initially bare α-quartz SiO2(0001), closed by siloxane bridges, after replacing 2.8 O per nm² by S, reaction O(surface) + 1/2 S2(g) → S(surface) + 1/2 O2(g), lateral cell area of 1.44 nm² by RPBE//r2SCAN+rVV10 (remark: not checked against measurements) → mean ΔE_rxn from zero up to this coverage 2.74 eV
gold (111) surface, bare before adsorption, with 1.1 × 10¹⁴ O atoms/cm² adsorbed, reaction O(g) → O(surface), lateral cell area of 0.87 nm² by RPBE//r2SCAN+rVV10 (remark: r2SCAN+rVV10 missed its lab check) → mean ΔE_rxn from zero up to this coverage -2.50 eV
Ge(111), with one Cl on each top Ge atom, after adsorbing 14.4 O per nm², reaction H2O(g) → O(surface) + H2(g), 1.25 nm² cell by rev-vdW-DF2//r2SCAN+rVV10 (remark: r2SCAN+rVV10 missed its lab check on metals; a rebuilt layer, which a real surface needn't reach) → mean ΔE_rxn from zero up to this coverage 0.14 eV
GaN(0001), with OH on three in four of the top Ga atoms and H2O on the rest, after adsorbing 5.7 HF per nm², reaction HF(g) → HF(surface, split or whole), 1.05 nm² cell by rev-vdW-DF2//r2SCAN+rVV10 (remark: not checked against measurements; a rebuilt layer, which a real surface needn't reach; the polar slab has an unscreened field; the starting surface has a lower form) → mean ΔE_rxn from zero up to this coverage -1.14 eV, mean energy change of the reaction on going from 3.8 nm⁻² to this coverage -0.81 eV